- rock-salt BaS, neutral Li in an interstitial position (Liᵢ), simulation box of 32 atoms: PBE0 theoretical widest gap in the density of states around E_F 2.780 eV, theoretical energy gap between occupied and unoccupied states 0.105 eV, maximum local spin moment 0.008 μB [experiment: undoped BaS (Fm-3m): band gap 4.0 eV]
- BiSb₃Te₆, two-dimensional crystal: HSE06@PBE theoretical widest gap in the density of states around E_F 1.104 eV, theoretical energy gap between occupied and unoccupied states 1.104 eV
- ordered GaTe₀.₂₅Se₀.₂₅S₀.₅, two-dimensional crystal: r²SCAN theoretical widest gap in the density of states around E_F 1.839 eV, theoretical energy gap between occupied and unoccupied states 1.839 eV
- ordered Ge₀.₁₂₅Si₀.₈₇₅ (Pm): PBE0@PBE theoretical widest gap in the density of states around E_F 1.449 eV, theoretical energy gap between occupied and unoccupied states 1.449 eV
- GaAl₅N₆ (P31m): HSE06@PBE theoretical widest gap in the density of states around E_F 5.176 eV, theoretical energy gap between occupied and unoccupied states 5.176 eV
- ScInAl₂S₆ (R3), Hg substituting for Al (HgAl) (site 2 of 2), 12.5% Hg doping: TPSS theoretical widest gap in the density of states around E_F 1.871 eV, theoretical energy gap between occupied and unoccupied states 0.000 eV
- Li2ZrWO6 (R3), neutral Li vacancy (6-fold site), 40-atom cell: PBE theoretical widest gap in the density of states around E_F 3.048 eV, theoretical energy gap between occupied and unoccupied states 0.000 eV
- ordered Hf₀.₅Zr₀.₅O₂ (Cmmm), Ti substituting for Hf (TiHf), site fraction 1/4: PBEsol theoretical widest gap in the density of states around E_F 2.666 eV, theoretical energy gap between occupied and unoccupied states 2.666 eV